Calculated properties

| crystal | symmetry | case | method | result |
|---|---|---|---|---|
| Cu6TaVTe8 | #115 | Vac_{Te}[0] center (next to 3 Cu and 1 V), 32-atom cell | HSE06 | calculated widest gap near the Fermi level 1.169 eV; calculated gap between filled and empty levels 1.169 eV |
| ordered MgSe0.5Te0.5 | #8 | As_{Se} center (site 2 of 2), 1 in 12 | HSE06 | calculated widest gap near the Fermi level 1.720 eV; calculated gap between filled and empty levels 1.073 eV; net spin moment of the cell 1 μB; largest spin moment on one atom 0.445 μB |